Calculated properties

Formula  Case  Theory  Remark  Result
step in which adsorbed WO<sub>2</sub>Cl<sub>2</sub> and adsorbed SiCl<sub>3</sub> react to give adsorbed WO<sub>2</sub>Cl and adsorbed SiCl<sub>4</sub> on Si-terminated tetragonal WSi<sub>2</sub>(112)  -  harmonic transition-state theory on rev-vdW-DF2  this method missed its lab check on barriers; a lower path, on which other bonds change too, may exist; a much lower path may exist; further bonds break past the saddle  200 °C forward rate constant per site at unit coverages, log10(k/s⁻¹) -2.5; 300 °C forward rate constant per site at unit coverages, log10(k/s⁻¹) 0.3; 400 °C forward rate constant per site at unit coverages, log10(k/s⁻¹) 2.3; log10 of the reverse rate constant in s⁻¹ at 300 °C, per site at unit coverages 5.8
wurtzite-type GaN with indium substituted on 50% of the cation sites  σ = 0, monodomain, single SQS configuration, Ga<sub>24</sub>In<sub>24</sub>N<sub>48</sub>  r2SCAN+rVV10  this method missed its lab check  piezoelectric coefficient d<sub>33</sub> 5.5 pm/V; piezoelectric coefficient d<sub>31</sub> -2.7 pm/V; piezoelectric coefficient d<sub>15</sub> -5.6 pm/V; d33,f (clamped film, along c) 3.66 pm/V
reaction CH3N(CH3)CHCHN(CH3)CH3* → CH3N(CH2)CHCHN(CH3)CH3* + H* on δ-Ni2Si(100)  -  non-spin-polarized r2SCAN+rVV10//rev-vdW-DF2 in VASP  the same calculation in rev-vdW-DF2 missed its lab check; these minima needn't be the lowest  intrinsic forward barrier from the minimum immediately before the transition state 0.455 eV; reverse activation energy relative to the adjacent product-side local minimum 0.519 eV
beta-Si<sub>3</sub>N<sub>4</sub> (0001) surface, 6.0 NH<sub>2</sub>/nm² + 6.0 NH/nm²  reaction N-H* + SiH3(NSi2H6) → N-SiH2(NSi2H6)* + H2 (first ligand exchange), 1.50 nm² surface cell  HSE06-D3(BJ)//r2SCAN+rVV10  not checked against measurements; includes a rearrangement after desorption  ΔE<sub>des</sub> of the gaseous product -0.06 eV
fluorinated β-Ga<sub>2</sub>O<sub>3</sub>(010) with 11.6 F/nm²  ligand transfer F* + Ga(CH3)3 → CH3* + GaF(CH3)2, which hands CH3 to a top Ga atom (originally bonded to 3 F and 2 O), 1.37 nm² surface cell  rev-vdW-DF2//r2SCAN+rVV10  r2SCAN+rVV10 missed its lab check on barriers; no saddle was found; the barrier from the intact adsorbed state is unknown; the product has a lower form; the surface is metastable, as it has a lower form  overall barrier including desorption (largest rise from any state to a later one) 2.51 eV
InGaZnO<sub>4</sub> (amorphous)  In atom (neighbours O at 2.12, 2.13, 2.13, 2.16, 2.28 and 2.35 Å; nearest metal Zn at 2.95 Å; 5.66 Å from the defect) at an O vacancy holding one H (charge 0; as H on metal; the missing O was bonded to 1 Ga and 2 Zn; nearest metals Ga at 1.7 Å, Zn at 2.1 Å, In at 2.6 Å, Zn at 3.0 Å and Zn at 3.4 Å)  r2SCAN  a learned potential made the glass; this form is never the stable one in HSE06  s-like net spin within the atom's PAW radius 0.002 electrons; α minus β p-electron population in the atom's PAW sphere 0.000 electrons; local d spin magnetization in the PAW sphere 0.000 electrons
hydroxylated wurtzite ZnO(0001) surface with 5.6 OH per nm² in bridge sites  surface Zn atom (bonded to 4 O, and to Cl of the adsorbate; 1.2 Å below the adsorbate-free surface's top heavy atom) beside reacted BCl3 (split into BCl (on O) and 2 × Cl (on Zn)), at a coverage of 0.92/nm²  HSE06 ΔSCF on r2SCAN+rVV10 geometries  its lab check passed, but had no case like this; the slab has an unscreened polarization field; the slab's own field lowers the top's lines by roughly 0.2 eV against the substrate's; its calibration, in a metal, may not carry over; other products may be lower  zinc 2p3/2 ionisation energy referred to the adsorbate-free surface's vacuum level after calibration against a single measured line 1024.29 eV
Si(NH<sub>2</sub>)<sub>2</sub>F-NHSiH<sub>3</sub> + H<sub>3</sub>O⁺ acid hydrolysis reaction in water (Si–N cleavage, silicon nitride cluster model)  associative pathway, 4 additional explicit waters, etchant concentration 1 mol/L  ωB97M-V/SMD//B3LYP-D4  this method missed its lab check; the change with temperature is unreliable; probably overstates the barrier, as another protonated group would leave first; ωB97M-V's Si-N barriers are far below those from measured etch rates  Gibbs free energy barrier at 80 °C (largest rise from the reactants or any preceding minimum) 33.7 kJ mol⁻¹; base-10 logarithm of the per-bond Eyring rate in s⁻¹ at 80 °C and an etchant concentration of 1 mol L⁻¹ 7.9; Gibbs free energy barrier at 160 °C (largest rise from the reactants or any preceding minimum) 38.1 kJ mol⁻¹; base-10 logarithm of the per-bond Eyring rate in s⁻¹ at 160 °C and an etchant concentration of 1 mol L⁻¹ 8.4
non-crystalline TiO<sub>2</sub> with 4.1 surface OH groups per square nanometer  reaction Ti(NMe2)4 → Ti(NMe2)3* + NMe2* (Ti(NMe2)4 = tetrakis(dimethylamido)titanium), 1.46 nm² supercell  HSE06-D3(BJ)//r2SCAN+rVV10  r2SCAN+rVV10 missed its lab check on barriers; a higher saddle may lie on the way; one patch of a glass that a learned potential made  activation barrier from the adsorbed state 0.09 eV; ΔE‡ relative to the separated reactants -1.84 eV
noncrystalline SiO<sub>2</sub> surface with 4.1 OH per 100 Å²  etch step (*O)SiF3 + CH3F(g) → *OCH3 + SiF4(g) (CH3F breaking the last Si-O back bond; once the site has reacted with 2 HF), initial coordination shell of the reacting Si: 3 F at 1.56, 1.57 and 1.57 Å plus 1 O at 1.60 Å, scissile bond 1.60 Å, supercell area 1.45 nm²  transition-state theory on RPBE//r2SCAN+rVV10  r2SCAN+rVV10 missed its lab check on barriers; one patch of a glass that a learned potential made; one site of one small amorphous model; the surface is metastable, as it has a lower form  common logarithm of the rate in s⁻¹ per empty site for crossing the barrier from the gas at 1 Torr and 25 °C -39.4; common logarithm of the rate in s⁻¹ per empty site for crossing the barrier from the gas at 1 Torr and 250 °C -21.8; common logarithm of the rate in s⁻¹ per empty site for crossing the barrier from the gas at 1 Torr and 600 °C -12.2
substrate-free ZrO<sub>2</sub> film with a thickness of 5 cation layers, cut parallel to the (111) plane of the polar Pca21 crystal  polar axis ∥ c, double-sided HCl adsorption at 1 per 46 Å² per face  one-shot HSE06 on r2SCAN+rVV10 orbitals and geometries  not checked against measurements; it may have no barrier to the lower form; sensitive to the arrangement of H; only metastable; the k-mesh can miss a band edge  χ (bulk CBM, P⁺ surface) 1.58 eV; χ (bulk CBM, P⁻ surface) 4.09 eV
gaseous Pd(PMe3)  name: (trimethylphosphine)palladium  binary-encounter-Bethe (BEB) theory on Hartree-Fock orbitals with an ωB97M-V threshold  not checked against measurements; Hartree-Fock's electronic state may differ from DFT's  total EI cross section (50 eV) 18.8 Å²; total EI cross section (70 eV) 19.7 Å²; total EI cross section (100 eV) 19.1 Å²; total EI cross section (200 eV) 15.2 Å²; total EI cross section (500 eV) 8.99 Å²; total EI cross section (1000 eV) 5.46 Å²